Within r2SCAN+rVV10, RbZnPuTe₃ in Cmcm is found to have an effective electron mass in the c direction of 1.9 m_e and an electron effective mass along the a axis of 6.6 m_e.
MoP₂O₇ in C2/c was studied in r2SCAN+U, where its electron effective mass at 17° from [10−1] equals 8.0 m_e, its electron m* (∥ b) equals 12 m_e and its effective mass of electrons in the [101] direction equals 20 m_e.
KTl₅Br₆ in C2/m was studied in r2SCAN+rVV10, where its effective mass of electrons at an angle of 28° to the crystallographic c axis equals 0.38 m_e, its electron mass in a direction 28° away from the perpendicular to the b–c plane equals 0.41 m_e and its electron m* (∥ b) equals 0.42 m_e.
Within r2SCAN+U+rVV10, Cs2InVI6 in C2/m is found to have an electron m* at 3° relative to the a axis of 1.4 m_e, an electron m* (∥ b) of 4.3 m_e and an electron effective mass at 3° from c* of 32 m_e.
Cs₂LiSrCl₅ in Cmc2₁ was studied in r2SCAN+rVV10, where its electron effective mass along the a axis equals 0.43 m_e, its effective electron mass in the c direction equals 0.55 m_e and its electron m* (∥ b) equals 0.66 m_e.
Au2Ga2Se3S in C2 was studied in r2SCAN, where its electron mass in a direction 6° away from the perpendicular to the b–c plane equals 0.26 m_e, its electron m* (∥ b) equals 0.31 m_e and its effective mass of electrons at an angle of 6° to the crystallographic c axis equals 1.1 m_e.
Within r2SCAN, Ba₃CdSi₂O₈ in P-3m1 is found to have an ab-plane effective electron mass of 0.44 m_e and an effective electron mass in the c direction of 0.56 m_e.
Within r2SCAN+U, MgIn2VO6 in P1 is found to have an electron effective mass at 21° from [110] of 1.7 m_e, an electron effective mass at 10° from [1−1−1] of 2.0 m_e and an electron effective mass at 23° from [01−1] of 7.4 m_e.
CuFeSe₂ in P-42m was studied in r2SCAN, where its ab-plane effective electron mass equals 2.4 m_e and its effective electron mass in the c direction equals 8.1 m_e.
Within r2SCAN, Ba₂P₂TeO₉ in P-1 is found to have an effective mass of electrons in the [1−10] direction of 0.95 m_e and an electron effective mass at 4° from [110] of 1.7 m_e.
Within r2SCAN+rVV10, ZrTeSe₄ in P2/m is found to have an electron m* (∥ b) of 0.27 m_e, an effective mass of electrons at an angle of 9° to the crystallographic c axis of 0.37 m_e and an electron mass in a direction 9° away from the perpendicular to the b–c plane of 1.4 m_e.
CaV₂O₄ in P1 was studied in r2SCAN+U, where its electron mass in a direction 2° away from the perpendicular to the b–c plane equals 10 m_e and its electron m* (∥ b) equals 23 m_e.
Tl₄Sc₃USe₈ in R-3m was studied in r2SCAN+rVV10, where its ab-plane effective electron mass equals 0.98 m_e and its effective electron mass in the c direction equals 0.55 m_e.
Within r2SCAN, Bi₂ZnTiO₆ in P4mm is found to have an ab-plane effective electron mass of 0.37 m_e and an effective electron mass in the c direction of 0.47 m_e.
AcFeHfO₅ in C2/c was studied in r2SCAN+U, where its effective mass of electrons in the [101] direction equals 11 m_e.
Within r2SCAN+rVV10, KTaS4 in C2/c is found to have an effective mass of electrons at an angle of 2° to the crystallographic c axis of 0.28 m_e, an electron mass in a direction 2° away from the perpendicular to the b–c plane of 0.89 m_e and an electron m* (∥ b) of 1.1 m_e.